DFT results

compound & system & theory & remark & activation barrier from the separately adsorbed reactants [eV] \\
\hline
the reaction dmap* + N2H4* → Hdmap* + NH2NH* on Ni(111) & Hdmap: 1-dimethylamino-2-propanol, dmap: 1-dimethylamino-2-propoxide & RPBE//rev-vdW-DF2 & the saddle is only one stage's, and another may be higher; DFT didn't follow the whole path & 0.74 \\
surface step CH3CH* + O* → CH3C* + OH* on the (321) face of molybdenum & - & optB88-vdW//rev-vdW-DF2 & the same calculation in rev-vdW-DF2 missed its lab check & 1.02 \\
the reaction Ru(Me-amd)2(CO)2* + H* → Ru(Me-amd)(CO)2* + HMe-amd* on Ru(10-11) & HMe-amd: N,N'-dimethylacetamidine, Me-amd: N,N'-dimethylacetamidinate & optB88-vdW//rev-vdW-DF2 & the same calculation in rev-vdW-DF2 missed its lab check; the saddle is only one stage's, and another may be higher; DFT didn't follow the whole path & 1.67 \\
reaction Ir(cod)(Cp)* + O* → Ir(cyclo[CCH2CH2CHCHCH2CH2CH])(Cp)* + OH* on Ir(111) & cod: 1,5-cyclooctadiene & rev-vdW-DF2 & this method missed its lab check; a lower path, on which other bonds change too, may exist & 0.73 \\
the reaction Rh(CH2CHCH2)(CO)2* + O* → Rh(CO)2* + CH2CHCH2O* on Rh(111) & - & rev-vdW-DF2 & this method missed its lab check; the saddle is only one stage's, and another may be higher; DFT didn't follow the whole path & 1.66 \\
surface step WO2Cl2* + Al* → WO2Cl* + AlCl* on the (110) face of tungsten & - & optB88-vdW//rev-vdW-DF2 & the same calculation in rev-vdW-DF2 missed its lab check; a pose with a barely broken bond is lower; the barrier may be too low, as DFT didn't follow the whole path & 0.24 \\
surface reaction NbCl5(ads) + SiCl3(ads) → NbCl4(ads) + SiCl4(ads) on Si-terminated NbSi2(10-12) & - & optB88-vdW//rev-vdW-DF2 & the same calculation in rev-vdW-DF2 missed its lab check; the surface itself rearranges; a much lower path may exist; further bonds break past the saddle & 1.20 \\
conversion of surface-bound TiCpCl3 and AlCl3 to surface-bound TiCpCl2 and AlCl4 on the aluminum-terminated (110) face of γ-phase TiAl & - & optB88-vdW//rev-vdW-DF2 & the same calculation in rev-vdW-DF2 missed its lab check; DFT didn't follow the whole path; further bonds break past the saddle & 0.27 \\